| Formula | System | Method | Remark | Result |
|---|---|---|---|---|
| bare W(110) | reaction [C6H5N]H* + SiH2(NEt2)2 → [C6H5N]SiH2(NEt2)* + HNEt2 (SiH2(NEt2)2 = bis(diethylamino)silane) at a full inhibitor layer of aniline (bound by aniline → C6H6N* + ½ H2; 2.7 per nm²), 1.48 nm² cell | rev-vdW-DF2//r2SCAN+rVV10 | not checked against measurements; an unconfirmed saddle | transition-state energy (relative to the separated reactants) 1.00 eV; activation barrier (from the adsorbed state) 1.76 eV |
| α-cristobalite SiO2(101) with a surface Si-H density of 4.9 nm⁻² | reaction Si-H* + Hf(MeCp)2Me(OMe) → Si-Hf(MeCp)2(OMe)* + CH4 (Hf(MeCp)2Me(OMe) = methoxo(methyl)bis(methylcyclopentadienyl)hafnium), 1.63 nm² supercell, gas pressure 10 Pa | transition-state theory on r2SCAN+rVV10 | this method missed its lab check on sticking probabilities; with estimated vibrations | log10 of the net rate per site in s⁻¹, ignoring competing reactions (150 °C) -18.6; log10 of the net rate per site in s⁻¹, ignoring competing reactions (250 °C) -15.9; log10 of the net rate per site in s⁻¹, ignoring competing reactions (350 °C) -14.0; log10 of the net rate per site in s⁻¹, ignoring competing reactions (450 °C) -12.7 |
| a-HfO2 slab with 6.7 surface OH per nm² | reaction OH* + OctPO3H2 → C8H18O3P* + H2O (with further changes of bonds; OctPO3H2 = octylphosphonic acid), 2.39 nm² supercell, gas pressure 10 Pa | transition-state theory on ωB97M-V//r2SCAN+rVV10 | r2SCAN+rVV10 missed its lab check on sticking probabilities; a lower path may exist; no saddle was found; one patch of a glass that a learned potential made; other bonds change too; with estimated vibrations | log10 of the net rate per site in s⁻¹, ignoring competing reactions (150 °C) 4.3; log10 of the net rate per site in s⁻¹, ignoring competing reactions (250 °C) 4.2; log10 of the net rate per site in s⁻¹, ignoring competing reactions (350 °C) 4.2; log10 of the net rate per site in s⁻¹, ignoring competing reactions (450 °C) 4.1 |
| Cu (100), bare | reaction Hf(NMe2)4 → C8H23HfN4* + H* (by C-H scission; Hf(NMe2)4 = tetrakis(dimethylamido)hafnium) at a full inhibitor layer of butanethiol (bound by BuSH → C4H9S* + ½ H2; 5.9 per nm²), 1.01 nm² supercell | rev-vdW-DF2//r2SCAN+rVV10 | not checked against measurements; a surface atom is drawn up, over an unknown barrier; from a constrained structure, not a true saddle | transition-state energy (relative to the separated reactants) 3.51 eV; activation barrier (from the adsorbed state) 4.12 eV |
| bare Ru(0001) | reaction SiH2(NEt2)2 → C8H21N2Si* + H* (by C-H scission; SiH2(NEt2)2 = bis(diethylamino)silane) at a full inhibitor layer of butanethiol (bound by BuSH → C4H9S* + ½ H2; 5.7 per nm²), 1.57 nm² cell | rev-vdW-DF2//r2SCAN+rVV10 | not checked against measurements; the inhibitors move aside, over an unknown barrier | reaction energy (from the separated reactants to the adsorbed products) 2.36 eV |
| clean TiN(100) | reaction Ru(tmm)(CO)3 → Ru(tmm)(CO)2* + CO* (Ru(tmm)(CO)3 = tricarbonyl(trimethylenemethane)ruthenium) at a full inhibitor layer of iodoethane (bound by EtI → C2H5* + I*; 1.7 per nm²), 1.78 nm² supercell | r2SCAN+rVV10 | not checked against measurements; an unconfirmed saddle; its electronic state is in doubt | activation barrier (from the adsorbed state) 1.20 eV |